Relaxed structures from a DFT study of interstitial O near the interface of GeO2 on Ge(001)

They can include metastable forms and reference structures, such as a clean host or a free molecule. Learned potentials proposed many of the starting structures, and made any amorphous part.

A periodic cell (Ge124H6O64), relaxed in r2SCAN:
194
Lattice="11.3532 0 0 0 11.3532 0 0.4811 -0.3806 28.5721" pbc="T T T"
O 5.056 4.796 0.079
H 4.374 9.293 0.056
O 5.804 0.577 0.587
O 3.176 2.839 0.815
O 8.594 8.239 0.785
H 11.162 5.438 1.016
Ge 7.226 1.385 1.306
Ge 2.049 7.452 1.274
Ge 9.777 9.486 1.302
Ge 1.984 1.662 1.436
Ge 4.31 4.034 1.492
Ge 10.2 4.367 1.526
Ge 3.882 9.184 1.48
Ge 7.467 7.123 1.656
Ge 0.214 8.414 2.644
Ge 8.628 11.21 2.634
Ge 2.988 5.654 2.717
Ge 3.071 11.192 2.7
Ge 0.203 2.765 2.753
Ge 5.932 2.801 2.827
Ge 5.756 8.376 2.853
Ge 8.761 5.608 3.02
Ge 10.09 1.276 4.083
Ge 1.541 9.891 4.145
Ge 4.506 1.272 4.152
Ge 1.607 4.214 4.157
Ge 7.21 9.889 4.156
Ge 7.277 4.183 4.311
Ge 4.419 6.926 4.27
Ge 10.24 7.062 4.251
Ge 3.041 2.74 5.531
Ge 8.702 8.488 5.547
Ge 5.878 -0.069 5.647
Ge 8.726 2.702 5.594
Ge 0.269 5.605 5.631
Ge 2.984 8.438 5.581
Ge 0.133 11.271 5.587
Ge 5.832 5.562 5.707
Ge 1.591 1.343 6.971
Ge 10.194 4.146 6.952
Ge 7.3 7.056 6.981
Ge 4.425 9.856 7.002
Ge 10.083 9.866 7.04
Ge 7.292 1.338 7.066
Ge 4.414 4.117 7.065
Ge 1.629 7.013 7.074
Ge 8.807 5.63 8.28
Ge 3.012 -0.06 8.404
Ge 0.189 2.735 8.439
Ge 0.173 8.437 8.44
Ge 5.857 8.45 8.416
Ge 8.685 -0.08 8.489
Ge 5.869 2.759 8.484
Ge 3.015 5.557 8.491
Ge 7.428 4.252 9.676
Ge 4.438 7.04 9.842
Ge 10.097 7.01 9.847
Ge 1.602 9.863 9.83
Ge 4.397 1.343 9.88
Ge 10.11 1.34 9.899
Ge 1.568 4.137 9.911
Ge 7.238 9.859 9.892
Ge 6.123 5.753 11.044
Ge 8.668 2.826 11.241
Ge 5.766 -0.1 11.295
Ge 11.512 -0.148 11.271
Ge 2.893 2.631 11.344
Ge 11.479 5.572 11.28
Ge 8.681 8.433 11.284
Ge 3.013 8.454 11.264
O 5.521 4.295 11.85
Ge 7.151 1.438 12.593
Ge 1.576 7.011 12.632
Ge 1.545 1.185 12.749
Ge 10.086 4.163 12.743
Ge 7.277 7.044 12.733
Ge 10.111 9.817 12.687
Ge 4.373 9.843 12.781
Ge 4.208 3.874 12.975
Ge 8.6 -0.016 13.871
Ge 11.538 2.676 14.092
Ge 2.939 5.629 14.114
Ge 11.554 8.369 14.128
Ge 8.643 5.587 14.157
Ge 5.771 8.375 14.157
Ge 2.965 -0.147 14.307
Ge 5.784 2.582 14.312
Ge 7.312 9.863 15.316
Ge 10.036 1.236 15.379
Ge 1.61 4.103 15.498
Ge 7.217 4.149 15.577
Ge 10.153 6.938 15.567
Ge 4.269 7.017 15.642
Ge 1.527 9.741 15.74
Ge 4.48 1.151 15.793
Ge 9.155 8.928 16.576
Ge 10.87 10.755 16.731
Ge 8.921 2.874 16.782
Ge 11.334 5.244 16.901
Ge 5.614 5.439 16.914
Ge 3.3 3.004 16.952
Ge 6.038 11.043 16.979
O 10.075 4.08 17.331
Ge 2.93 8.384 17.299
O 4.464 4.225 17.539
H 6.902 0.565 17.883
H 0.573 5.609 18.242
O 6.332 6.422 18.218
O 8.379 8.811 18.183
O 8.44 2.139 18.328
O 10.791 0.151 18.354
O 2.448 2.496 18.422
Ge 4.686 9.67 18.435
O 2.072 7.407 18.589
O 10.658 7.484 19.343
O 3.936 11.056 19.256
O 6.745 3.893 19.576
Ge 9.178 8.389 19.677
O 5.455 8.699 19.714
O 1.091 9.725 19.691
Ge 8.25 3.001 19.827
Ge 6.336 7.192 19.794
Ge 0.941 7.986 19.808
Ge 11.062 10.783 19.913
Ge 2.598 2.959 20.098
O 9.645 3.98 20.179
O 3.859 4.144 20.307
O 7.948 7.454 20.469
O 9.698 9.841 20.519
O 1.141 3.783 20.556
Ge 5.516 4.378 20.747
Ge 3.964 0.21 20.915
O 11.485 0.727 20.965
O 5.654 6.101 20.995
O 2.858 1.542 21.079
O 8.048 1.878 21.148
O 5.601 0.67 21.326
Ge 10.944 3.888 21.341
O 1.239 7.562 21.477
O 3.493 10.213 21.903
Ge 6.585 1.875 22.11
O 10.85 5.424 22.122
O 5.893 3.484 22.204
O 10.659 2.731 22.61
O 5.691 8.403 22.588
Ge 11.218 1.081 22.656
Ge 0.417 6.723 22.79
O 10.039 -0.033 23.241
Ge 4.422 9.485 23.183
O 3.399 2.82 23.585
O 10.45 7.573 23.62
O 1.269 0.967 23.693
O 7.013 1.483 23.737
O 7.711 6.418 23.718
Ge 6.12 7.168 23.784
O 1.701 6.245 23.885
H 3.933 3.515 23.988
O 4.676 6.131 23.967
O 3.223 8.615 24.107
O 5.026 10.815 24.149
Ge 3.186 6.926 24.547
Ge 2.099 2.226 24.582
Ge 9.247 6.733 24.614
O 7.927 10.322 24.647
Ge 6.567 0.072 24.654
Ge 9.525 -0.298 24.898
O 1.004 3.552 24.871
O 10.059 5.258 25.105
O 6.029 8.232 25.188
O 10.504 9.775 25.545
H 9.503 0.958 25.744
O 2.812 1.517 26.012
Ge 11.255 4.315 25.973
O 8.746 7.639 26.04
O 6.421 0.677 26.291
O 3.096 6.699 26.281
Ge 7.102 8.024 26.537
O 1.722 10.183 26.48
O 10.402 3.006 26.782
O 0.464 7.727 26.906
Ge 11.543 9.446 26.881
Ge 2.664 0.158 27.081
O 0.872 5.104 27.209
O 6.4 6.62 27.296
Ge 1.747 6.629 27.424
O 6.922 9.467 27.51
O 4.204 10.784 27.485
O 8.17 4.394 27.636
Ge 5.945 10.945 27.564
Ge 9.379 3.239 28.201
Ge 6.977 5.418 28.435
O 10.819 9.929 28.404
O 1.783 0.666 28.504
O 8.6 1.678 28.498

A periodic cell (Ge124H6O64, charge +1, net moment 1 μB), relaxed in r2SCAN:
194
Lattice="11.3532 0 0 0 11.3532 0 0.4811 -0.3806 28.5721" pbc="T T T"
H 4.372 9.241 0.04
O 5.045 4.787 0.083
O 5.81 0.536 0.594
O 3.219 2.765 0.781
O 8.604 8.202 0.766
H 11.163 5.414 1.007
Ge 7.236 1.345 1.291
Ge 2.044 7.407 1.258
Ge 9.785 9.447 1.282
Ge 2.006 1.617 1.408
Ge 4.31 3.985 1.475
Ge 10.205 4.334 1.503
Ge 3.886 9.129 1.466
Ge 7.48 7.078 1.625
Ge 0.216 8.37 2.645
Ge 8.637 11.165 2.628
Ge 0.227 2.732 2.718
Ge 2.958 5.591 2.707
Ge 3.08 11.142 2.688
Ge 5.943 2.761 2.824
Ge 5.762 8.314 2.832
Ge 8.766 5.567 3.007
Ge 10.139 1.232 4.03
Ge 4.516 1.223 4.136
Ge 7.215 9.824 4.132
Ge 1.548 9.851 4.131
Ge 1.58 4.168 4.177
Ge 4.426 6.841 4.226
Ge 10.239 7.016 4.248
Ge 7.285 4.144 4.302
Ge 3.052 2.696 5.53
Ge 8.801 2.671 5.528
Ge 2.981 8.344 5.524
Ge 8.699 8.429 5.56
Ge 0.148 11.241 5.587
Ge 5.89 11.212 5.632
Ge 5.82 5.504 5.715
Ge 0.229 5.561 5.683
Ge 7.411 1.267 6.939
Ge 4.428 9.723 6.93
Ge 1.605 1.316 6.976
Ge 10.136 4.111 7.023
Ge 7.285 6.995 6.994
Ge 10.098 9.822 7.024
Ge 4.418 4.05 7.084
Ge 1.643 6.969 7.072
Ge 6.009 2.652 8.332
Ge 3.007 11.135 8.302
Ge 8.679 5.558 8.411
Ge 0.165 8.392 8.445
Ge 5.854 8.386 8.436
Ge 0.21 2.724 8.473
Ge 3.015 5.518 8.523
Ge 8.71 11.227 8.483
Ge 4.628 1.079 9.562
Ge 7.26 4.149 9.828
Ge 10.014 7.038 9.847
Ge 1.599 9.826 9.824
Ge 10.126 1.317 9.882
Ge 1.429 4.276 9.949
Ge 4.444 6.981 9.884
Ge 7.228 9.838 9.886
O 3.631 2.437 10.11
Ge 0.2 -0.123 11.283
Ge 5.784 -0.128 11.317
Ge 8.703 2.793 11.262
Ge 5.833 5.534 11.306
Ge 11.38 5.681 11.324
Ge 3.012 8.433 11.279
Ge 8.629 8.422 11.31
Ge 2.757 2.999 11.542
Ge 7.181 1.425 12.588
Ge 1.559 7.044 12.671
Ge 7.213 6.976 12.729
Ge 10.116 9.828 12.689
Ge 1.578 1.25 12.779
Ge 4.402 4.246 12.845
Ge 10.069 4.185 12.77
Ge 4.359 9.841 12.788
Ge 8.604 -0.013 13.905
Ge 11.527 2.704 14.136
Ge 5.831 2.746 14.185
Ge 8.651 5.625 14.198
Ge 2.936 5.677 14.177
Ge 5.764 8.375 14.174
Ge 11.562 8.419 14.165
Ge 2.981 -0.102 14.317
Ge 7.297 9.874 15.325
Ge 10.014 1.273 15.404
Ge 1.597 4.144 15.531
Ge 7.227 4.201 15.6
Ge 10.159 6.987 15.594
Ge 4.509 1.285 15.687
Ge 4.247 7.087 15.683
Ge 1.531 9.808 15.763
Ge 9.144 8.968 16.607
Ge 8.904 2.903 16.827
Ge 10.858 10.801 16.759
Ge 6.02 -0.212 16.924
Ge 11.324 5.284 16.94
Ge 5.61 5.496 16.93
Ge 3.311 3.058 16.959
O 10.072 4.106 17.342
Ge 2.93 8.458 17.341
O 4.463 4.284 17.552
H 6.922 0.636 17.816
O 6.363 6.466 18.216
O 8.382 8.85 18.213
H 0.551 5.648 18.285
O 10.775 0.193 18.377
O 8.429 2.171 18.369
O 2.505 2.485 18.423
Ge 4.696 9.761 18.435
O 2.073 7.459 18.603
O 3.972 -0.213 19.274
O 10.665 7.528 19.36
O 6.741 3.938 19.596
Ge 9.183 8.425 19.709
O 5.498 8.773 19.679
O 1.091 9.773 19.694
Ge 6.343 7.246 19.791
Ge 0.944 8.035 19.831
Ge 8.24 3.042 19.867
Ge 11.058 10.824 19.937
Ge 2.603 2.978 20.099
O 9.643 4.014 20.191
O 3.854 4.171 20.319
O 1.126 3.8 20.491
O 7.949 7.484 20.487
O 9.702 9.877 20.547
Ge 5.507 4.429 20.76
Ge 3.97 0.259 20.946
O 11.479 0.774 20.977
O 5.624 6.16 20.974
O 2.837 1.571 21.099
O 8.042 1.937 21.201
Ge 10.959 3.918 21.334
O 5.594 0.741 21.367
O 1.252 7.621 21.498
O 3.51 10.234 21.899
O 10.88 5.465 22.091
Ge 6.573 1.944 22.157
O 5.893 3.561 22.23
O 10.702 2.78 22.626
O 5.705 8.428 22.586
Ge 11.231 1.119 22.673
Ge 0.434 6.751 22.795
Ge 4.432 9.504 23.185
O 10.043 0.012 23.252
O 3.439 2.808 23.601
O 10.464 7.584 23.633
O 1.285 0.974 23.702
O 7.724 6.43 23.706
O 6.986 1.543 23.785
Ge 6.134 7.184 23.774
O 1.718 6.255 23.881
H 3.96 3.518 23.996
O 4.691 6.146 23.955
O 3.236 8.627 24.108
O 5.025 10.833 24.159
Ge 3.203 6.936 24.541
Ge 2.13 2.223 24.59
Ge 9.259 6.728 24.609
O 7.924 10.353 24.632
Ge 6.563 0.1 24.664
Ge 9.522 -0.277 24.903
O 1.047 3.558 24.882
O 10.07 5.246 25.087
O 6.043 8.237 25.187
O 10.484 9.78 25.548
H 9.502 0.966 25.766
O 2.836 1.5 26.018
Ge 11.264 4.305 25.958
O 8.756 7.617 26.047
O 6.422 0.666 26.315
O 3.104 6.696 26.275
O 1.724 10.164 26.449
Ge 7.112 8.004 26.534
O 10.413 2.988 26.762
O 0.461 7.715 26.888
Ge 11.544 9.435 26.86
Ge 2.677 0.125 27.06
O 0.864 5.096 27.21
O 6.403 6.592 27.278
Ge 1.744 6.618 27.401
O 6.931 9.437 27.523
O 4.207 10.739 27.487
O 8.153 4.335 27.614
Ge 5.948 10.911 27.565
Ge 9.383 3.203 28.176
Ge 6.979 5.383 28.407
O 10.841 9.902 28.403
O 1.791 0.617 28.491
O 8.622 1.635 28.493

A periodic cell (Ge124H6O64), relaxed in HSE06:
194
Lattice="11.3532 0 0 0 11.3532 0 0.4811 -0.3806 28.5721" pbc="T T T"
O 5.033 4.818 0.126
H 4.338 9.276 0.066
O 5.819 0.531 0.587
O 3.211 2.776 0.815
O 8.602 8.217 0.797
H 11.167 5.423 1.026
Ge 7.227 1.337 1.321
Ge 2.041 7.409 1.291
Ge 9.785 9.453 1.317
Ge 2.004 1.627 1.437
Ge 4.301 3.993 1.505
Ge 10.208 4.346 1.532
Ge 3.874 9.142 1.5
Ge 7.48 7.092 1.647
Ge 8.628 11.165 2.65
Ge 0.224 2.734 2.736
Ge 2.953 5.591 2.728
Ge 0.206 8.372 2.664
Ge 3.065 11.153 2.716
Ge 5.932 2.761 2.833
Ge 5.755 8.317 2.849
Ge 8.757 5.576 3.026
Ge 10.13 1.236 4.048
Ge 4.507 1.228 4.161
Ge 1.57 4.174 4.202
Ge 4.416 6.847 4.246
Ge 7.207 9.825 4.157
Ge 1.536 9.852 4.153
Ge 7.276 4.145 4.315
Ge 10.232 7.021 4.274
Ge 3.043 2.701 5.537
Ge 8.791 2.676 5.532
Ge 2.972 8.351 5.532
Ge 8.69 8.434 5.569
Ge 0.135 11.244 5.596
Ge 5.881 11.219 5.642
Ge 5.812 5.506 5.721
Ge 0.219 5.562 5.695
Ge 7.409 1.269 6.949
Ge 4.423 9.726 6.942
Ge 1.597 1.319 6.983
Ge 10.123 4.111 7.036
Ge 7.279 6.996 7.003
Ge 10.091 9.821 7.038
Ge 4.412 4.05 7.094
Ge 1.638 6.97 7.082
Ge 6 2.652 8.332
Ge 2.997 11.14 8.302
Ge 8.668 5.558 8.41
Ge 0.16 8.39 8.442
Ge 5.847 8.386 8.434
Ge 0.2 2.724 8.468
Ge 3.012 5.52 8.518
Ge 8.703 11.231 8.483
Ge 4.62 1.08 9.563
Ge 7.251 4.15 9.831
Ge 10.005 7.038 9.847
Ge 1.592 9.826 9.826
Ge 10.12 1.319 9.885
Ge 1.425 4.273 9.943
Ge 4.44 6.98 9.885
Ge 7.22 9.841 9.884
O 3.643 2.44 10.126
Ge 8.699 2.796 11.248
Ge 0.192 -0.123 11.269
Ge 5.777 -0.129 11.311
Ge 5.822 5.532 11.295
Ge 11.373 5.679 11.312
Ge 3.007 8.434 11.261
Ge 8.621 8.426 11.302
Ge 2.749 3.002 11.538
Ge 7.176 1.428 12.576
Ge 1.556 7.043 12.656
Ge 7.206 6.972 12.717
Ge 10.107 9.835 12.683
Ge 1.572 1.249 12.769
Ge 4.392 4.248 12.843
Ge 10.067 4.182 12.761
Ge 4.353 9.836 12.78
Ge 8.599 -0.006 13.887
Ge 11.522 2.704 14.116
Ge 11.559 8.422 14.137
Ge 5.824 2.745 14.161
Ge 8.644 5.623 14.172
Ge 2.925 5.684 14.161
Ge 5.76 8.374 14.152
Ge 2.976 -0.105 14.294
Ge 7.294 9.876 15.305
Ge 10.008 1.279 15.394
Ge 1.593 4.14 15.515
Ge 7.223 4.197 15.578
Ge 10.158 6.987 15.56
Ge 4.5 1.285 15.664
Ge 4.247 7.085 15.669
Ge 1.526 9.805 15.742
Ge 9.15 8.97 16.567
Ge 10.86 10.8 16.73
Ge 8.9 2.914 16.805
Ge 6.011 -0.211 16.899
Ge 3.31 3.054 16.927
Ge 11.313 5.287 16.903
Ge 5.606 5.488 16.894
O 10.051 4.13 17.32
Ge 2.925 8.456 17.312
O 4.466 4.272 17.512
H 6.912 0.639 17.795
H 0.551 5.668 18.24
O 6.378 6.428 18.191
O 8.405 8.839 18.178
O 8.43 2.182 18.35
O 10.797 0.168 18.361
O 2.528 2.475 18.402
Ge 4.69 9.757 18.407
O 2.075 7.458 18.579
O 3.986 -0.238 19.288
O 10.667 7.517 19.351
O 6.749 3.93 19.596
O 5.503 8.746 19.619
Ge 6.35 7.23 19.744
Ge 9.186 8.417 19.673
O 1.091 9.744 19.688
Ge 8.244 3.036 19.849
Ge 0.946 8.013 19.807
Ge 11.071 10.804 19.915
Ge 2.617 2.968 20.07
O 9.646 3.996 20.197
O 3.861 4.161 20.296
O 7.948 7.483 20.442
O 1.129 3.76 20.468
O 9.707 9.865 20.508
Ge 5.508 4.429 20.738
Ge 3.988 0.251 20.946
O 5.628 6.155 20.931
O 11.522 0.72 20.979
O 2.881 1.58 21.083
O 8.033 1.939 21.184
Ge 10.973 3.891 21.318
O 5.602 0.738 21.38
O 1.234 7.591 21.472
O 3.534 10.245 21.923
Ge 6.577 1.951 22.147
O 10.918 5.418 22.108
O 5.891 3.559 22.202
O 10.718 2.737 22.589
O 5.7 8.416 22.598
Ge 11.278 1.093 22.662
Ge 0.44 6.735 22.783
Ge 4.449 9.505 23.201
O 10.123 -0.026 23.27
O 3.436 2.871 23.648
O 10.462 7.544 23.623
O 1.332 1.004 23.688
O 7.72 6.42 23.706
O 6.979 1.563 23.778
Ge 6.133 7.173 23.776
O 1.734 6.274 23.863
H 3.951 3.577 24.05
O 4.69 6.149 23.967
O 3.264 8.628 24.129
O 5.066 10.824 24.162
Ge 2.132 2.249 24.611
Ge 9.252 6.712 24.606
Ge 3.206 6.939 24.552
O 7.949 10.393 24.615
Ge 6.585 0.123 24.666
Ge 9.554 -0.277 24.906
O 1.012 3.544 24.911
O 10.056 5.242 25.114
O 6.057 8.219 25.183
O 10.462 9.78 25.611
H 9.543 0.988 25.74
O 2.827 1.524 26.036
Ge 11.246 4.306 25.989
O 8.743 7.61 26.027
O 6.439 0.663 26.319
O 3.091 6.682 26.276
Ge 7.11 7.994 26.537
O 1.698 10.224 26.451
O 10.396 3.004 26.8
O 0.506 7.747 26.924
Ge 11.554 9.455 26.9
Ge 2.681 0.15 27.077
O 0.85 5.117 27.214
O 6.42 6.587 27.287
Ge 1.754 6.619 27.429
O 6.912 9.434 27.501
O 4.214 10.756 27.459
Ge 5.95 10.914 27.566
O 8.133 4.319 27.67
Ge 9.376 3.204 28.22
Ge 6.971 5.39 28.437
O 10.869 9.902 28.445
O 1.812 0.628 28.511
O 8.637 1.636 28.549

A periodic cell (Ge124H6O64, charge -1, net moment 1 μB), relaxed in HSE06:
194
Lattice="11.3532 0 0 0 11.3532 0 0.4811 -0.3806 28.5721" pbc="T T T"
O 5.009 4.826 0.121
H 4.317 9.296 0.062
O 5.801 0.546 0.577
O 3.161 2.815 0.837
O 8.581 8.227 0.804
H 11.155 5.418 1.018
Ge 7.211 1.349 1.319
Ge 2.031 7.424 1.296
Ge 9.765 9.464 1.327
Ge 1.97 1.643 1.453
Ge 4.28 4.016 1.515
Ge 10.187 4.354 1.539
Ge 3.857 9.164 1.498
Ge 7.457 7.106 1.662
Ge 2.946 5.621 2.746
Ge 0.193 8.382 2.663
Ge 3.046 11.17 2.72
Ge 8.604 11.179 2.655
Ge 0.179 2.739 2.761
Ge 5.915 2.774 2.824
Ge 5.735 8.346 2.857
Ge 8.742 5.586 3.032
Ge 10.072 1.249 4.088
Ge 4.494 1.248 4.158
Ge 1.556 4.187 4.191
Ge 7.188 9.849 4.171
Ge 1.519 9.861 4.153
Ge 7.257 4.149 4.313
Ge 4.397 6.893 4.271
Ge 10.22 7.035 4.272
Ge 3.026 2.717 5.526
Ge 8.711 2.673 5.595
Ge 2.962 8.404 5.574
Ge 8.678 8.448 5.566
Ge 0.109 11.241 5.59
Ge 5.813 5.53 5.705
Ge 0.209 5.571 5.682
Ge 5.859 11.247 5.655
Ge 1.585 1.31 6.95
Ge 10.102 4.13 7.013
Ge 7.288 7 6.996
Ge 4.398 9.813 6.995
Ge 10.064 9.836 7.047
Ge 7.286 1.304 7.058
Ge 4.402 4.084 7.063
Ge 1.611 6.991 7.077
Ge 3.002 -0.093 8.387
Ge 0.188 2.716 8.398
Ge 8.659 5.542 8.406
Ge 0.144 8.399 8.448
Ge 5.85 8.408 8.396
Ge 8.678 -0.108 8.501
Ge 5.85 2.701 8.469
Ge 3.016 5.548 8.485
Ge 10.067 6.958 9.84
Ge 1.595 9.835 9.806
Ge 4.406 1.287 9.871
Ge 10.17 1.302 9.865
Ge 1.548 4.128 9.872
Ge 7.256 4.152 9.875
Ge 4.446 7.021 9.851
Ge 7.247 9.784 9.88
Ge 8.784 2.773 11.229
Ge 3.004 8.437 11.239
Ge 2.944 2.684 11.273
Ge 5.865 5.632 11.255
Ge 11.494 5.569 11.267
Ge 8.682 8.379 11.292
Ge 0.206 11.199 11.268
Ge 5.778 11.151 11.271
O 5.848 2.762 11.505
Ge 6.989 1.597 12.409
Ge 4.696 3.88 12.517
Ge 1.632 6.962 12.613
Ge 1.603 1.238 12.723
Ge 10.134 4.151 12.736
Ge 7.232 6.996 12.727
Ge 10.13 9.805 12.678
Ge 4.377 9.796 12.765
Ge 8.585 0.009 13.801
Ge 3.073 5.536 13.993
Ge 11.581 2.687 14.099
Ge 8.66 5.578 14.129
Ge 0.257 8.35 14.109
Ge 5.77 8.358 14.172
Ge 3.008 -0.12 14.266
Ge 5.881 2.683 14.359
Ge 10.026 1.26 15.335
Ge 7.3 9.899 15.275
Ge 1.659 4.164 15.441
Ge 10.16 6.953 15.515
Ge 4.227 7.002 15.604
Ge 7.288 4.205 15.651
Ge 1.555 9.768 15.698
Ge 4.479 1.234 15.751
Ge 9.156 8.954 16.517
Ge 10.88 10.778 16.674
Ge 8.994 2.903 16.813
Ge 3.295 3.057 16.935
Ge 11.369 5.28 16.854
Ge 5.613 5.479 16.907
Ge 6.037 11.107 16.934
Ge 2.945 8.408 17.284
O 10.209 4.046 17.354
O 4.502 4.229 17.523
H 6.921 0.609 17.842
O 8.42 8.802 18.139
H 0.634 5.713 18.164
O 6.336 6.431 18.227
O 10.84 0.141 18.316
O 8.488 2.169 18.352
O 2.472 2.535 18.418
Ge 4.699 9.716 18.406
O 2.1 7.462 18.605
O 3.964 11.079 19.273
O 10.681 7.515 19.358
O 6.76 3.907 19.596
Ge 9.194 8.416 19.643
O 5.486 8.736 19.668
O 1.102 9.744 19.737
Ge 8.26 3.02 19.842
Ge 6.351 7.23 19.774
Ge 0.959 8.011 19.815
Ge 11.075 10.806 19.884
Ge 2.615 2.988 20.085
O 9.641 4.003 20.218
O 3.872 4.171 20.309
O 7.96 7.498 20.441
O 9.697 9.88 20.464
O 1.149 3.786 20.558
Ge 5.526 4.417 20.739
Ge 3.981 0.237 20.921
O 11.494 0.737 20.951
O 5.674 6.136 20.976
O 2.891 1.579 21.069
O 8.04 1.91 21.168
Ge 10.961 3.894 21.345
O 5.601 0.71 21.363
O 1.234 7.565 21.48
O 3.519 10.249 21.923
Ge 6.581 1.921 22.125
O 5.896 3.527 22.197
O 10.886 5.41 22.156
Ge 11.26 1.084 22.64
O 10.681 2.722 22.596
O 5.689 8.413 22.596
Ge 0.427 6.733 22.794
Ge 4.437 9.505 23.194
O 10.125 -0.055 23.253
O 3.412 2.879 23.643
O 10.453 7.554 23.633
O 1.317 1.005 23.666
O 7.71 6.421 23.709
O 6.987 1.537 23.757
Ge 6.121 7.17 23.773
O 1.718 6.275 23.881
H 3.926 3.582 24.049
O 4.676 6.147 23.971
O 3.252 8.628 24.124
O 5.059 10.817 24.16
Ge 2.107 2.25 24.599
Ge 9.24 6.719 24.61
Ge 3.194 6.942 24.558
O 7.946 10.38 24.611
Ge 6.582 0.11 24.659
Ge 9.551 -0.284 24.89
O 0.982 3.539 24.903
O 10.038 5.251 25.127
O 6.044 8.217 25.18
O 10.458 9.782 25.61
H 9.539 0.992 25.706
O 2.8 1.527 26.025
Ge 11.232 4.311 25.992
O 8.728 7.619 26.028
O 6.434 0.663 26.306
O 3.085 6.693 26.283
Ge 7.093 7.998 26.538
O 1.684 10.229 26.463
O 10.377 3.013 26.804
O 0.496 7.75 26.925
Ge 11.54 9.456 26.908
Ge 2.66 0.163 27.083
O 0.85 5.119 27.206
O 6.406 6.593 27.289
Ge 1.748 6.625 27.439
O 4.199 10.775 27.446
O 6.894 9.442 27.494
Ge 5.935 10.924 27.561
O 8.113 4.33 27.678
Ge 9.357 3.214 28.227
Ge 6.951 5.399 28.45
O 10.844 9.908 28.445
O 1.794 0.65 28.512
O 8.618 1.644 28.539
